Computed values

When the SnS-type SiGeSeTe monolayer with an upper Si–Se sublayer and a lower Ge–Te sublayer (whole-cell coherent switching, frozen lattice) is calculated with HSE06 on r2SCAN+rVV10 geometries (remark: not checked against measurements; not at this method's own saddle), the switching barrier is 533.84 meV per 4-atom cell.